r2SCAN+D3(BJ) predicts that Sb2S3 (Pnma) (remark: doubtful: it includes the strain energy of another functional's geometry) has a formation energy of -0.37 eV per atom. When Sb2S3 (Pnma) is measured, the formation enthalpy is -36 kcal/mol (298 K).
SevenNet-0 (machine-learned potential) gives ordered Ta$_{0.25}$Nb$_{0.75}$O$_{2}$ (Cmmm) a formation energy of -2.51 eV per atom.
LDA gives ScBN$_{2}$ (P4/mmm) a formation energy of -0.54 eV per atom.
WC predicts that Cd3HgSe4 (R-3m) (remark: doubtful: it includes the strain energy of another functional's geometry) has a formation energy of -0.42 eV per atom.